{"formula": "Mg39PbO40", "sg": "P-1, No. 2", "xc": "DFT (r2SCAN)", "magnetic moment [μB per atom]": 0.00}
{"formula": "AgBa6S5", "sg": "P-3m1, No. 164", "xc": "DFT-PBEsol", "shear modulus μ [GPa]": 19, "Young's modulus (Y) [GPa]": 49}
{"formula": "Sc5Hf3", "sg": "P-6m2", "xc": "DFT-PBEsol", "atomic volume [Å³/atom]": 22.5}
{"formula": "BeZn2CdTe4", "sg": "I-42m, No. 121", "xc": "r2SCAN+rVV10", "shear modulus μ [GPa]": 25, "Young's modulus (Y) [GPa]": 64}